{"formula": "Y vacancy on Al/Y-terminated D019 Al3Y(10-10)", "case": "without reconstruction, thermodynamically most stable termination", "xc": "RPBE + transition-state theory with r2SCAN vibrations", "remark": "the same calculation in r2SCAN missed its lab check on pure metals' adatoms; a lower path may exist", "lg D_defect (D in cm²/s, 300 °C, along [001])": -19.4, "decimal logarithm of the thickness-weighted surface mass diffusivity δD in cm³/s at 100 °C, [001] direction, in the stoichiometric crystal": -46.1, "decimal logarithm of the thickness-weighted surface mass diffusivity δD in cm³/s at 300 °C, [001] direction, in the stoichiometric crystal": -32.6, "decimal logarithm of the thickness-weighted surface mass diffusivity δD in cm³/s at 400 °C, [001] direction, in the stoichiometric crystal": -28.8}